First-principles data

We ran DFT-LDA on AuAlSe2 (space group Pmn21) and found that its orientationally averaged effective hole mass (harmonic average) is 0.218 m_0.

We ran PBE+D3(BJ) on SnSiO4 (space group F222) (-3% biaxial strain in the (001) plane, other dimensions held) (remark: doubtful) and found that its orientationally averaged effective hole mass (harmonic average) is 1.599 m_0.

We ran GGA-PBE on Pb2TiSnO6 (space group No. 25) (under uniaxial strain of +1% in the [100] direction, other dimensions fixed) and found that its orientationally averaged effective hole mass (harmonic average) is 0.633 m_0, its E(ε) − E(0) is 0.865 meV atom⁻¹ and its longitudinal stress in uniaxial tension (+) or compression (−) is 1.990 GPa.

We ran r2SCAN meta-GGA on YSc2N3 (space group No. 63) (-2.25% uniaxial deformation along [010]) and found that its orientationally averaged effective hole mass (harmonic average) is 0.363 m_0, its E(ε) − E(0) is 1.813 meV atom⁻¹ and its longitudinal stress in uniaxial tension (+) or compression (−) is -1.625 GPa.

We ran GGA-PBEsol on KMgYH6 (space group P3m1) and found that its orientationally averaged effective hole mass (harmonic average) is 0.357 m_0.

When MgSiO3 (space group No. 44) (Imm2 before geometry optimization) is calculated with GGA-PBEsol (remark: doubtful), the orientationally averaged effective hole mass (harmonic average) is 1.290 m_0.

When Pt3ZnO6 (space group No. 65) (+1% uniaxial deformation along [100]) is calculated with r2SCAN meta-GGA (remark: doubtful), the orientationally averaged effective hole mass (harmonic average) is 0.869 m_0.

When CsMgF3 (space group Pm-3m) (-3% uniaxial strain along [111]) is calculated with GGA-PBE, the orientationally averaged effective hole mass (harmonic average) is 1.317 m_0, the E(ε) − E(0) is 4.994 meV atom⁻¹ and the longitudinal stress in uniaxial tension (+) or compression (−) is -3.637 GPa.

When 24R-SiC (space group No. 160) (under biaxial strain of +1% in the (0001) plane) is calculated with GFN1-xTB (tight binding), the orientationally averaged effective hole mass (harmonic average) is 0.745 m_0. In experiments on unstrained SiC (phase not stated), the hole mass is 1 m_e (mean value).

When Cd3BeSe3Te (space group No. 156) is calculated with GGA-PBEsol, the orientationally averaged effective hole mass (harmonic average) is 0.232 m_0, the Voigt–Reuss–Hill shear modulus is 18.00 GPa, the isotropic Young's modulus in the Voigt–Reuss–Hill (VRH) scheme is 48.52 GPa, the C11 is 74.41 GPa and the C12 is 40.27 GPa.

When MgGeN2 (space group No. 166) is calculated with DFT-LDA, the orientationally averaged effective hole mass (harmonic average) is 0.692 m_0.

When BaSrZr2O6 (space group No. 25) is calculated with r2SCAN meta-GGA (remark: doubtful), the orientationally averaged effective hole mass (harmonic average) is 1.421 m_0.